Calculated properties

wurtzite AlN in P63mc, As on N's site, charge +2, 2 unpaired electrons, no free-carrier scattering, 1e20 defects/cm³
functional: HSE06 (partly with r2SCAN force constants) + T-matrix and Boltzmann transport
remark: the same calculation in r2SCAN missed its lab check on dopants that give free carriers; the defect's scattering is probably a little low; leaves out scattering by the defect's spin or reorientation; rough, as its electronic state depends on the k-points
in-plane (⊥ c) lattice thermal conductivity at room temperature: 76.3 W m-1 K-1
c-axis lattice thermal conductivity κ_L at room temperature: 90.7 W m-1 K-1

4H-silicon carbide, As incorporated on the C sublattice, 4H, hexagonal carbon site, +1 charge state, electron-phonon scattering neglected, isotropic average
functional: HSE06 (partly with r2SCAN force constants) + T-matrix and Boltzmann transport
remark: the same calculation in r2SCAN missed its lab check on dopants that give free carriers; the defect's scattering is probably a little low
phonon thermal conductivity at room temperature and a defect density of 1 × 10¹⁷ cm⁻³: 469 W m-1 K-1
phonon heat conductivity for 1 × 10¹⁸ defects per cubic centimetre at room temperature: 446 W m-1 K-1
lattice thermal conductivity at room temperature for a defect concentration of 1 × 10¹⁹ cm⁻³: 354 W m-1 K-1
lattice contribution to the thermal conductivity at room temperature with 1 × 10²⁰ defects per cm³: 194 W m-1 K-1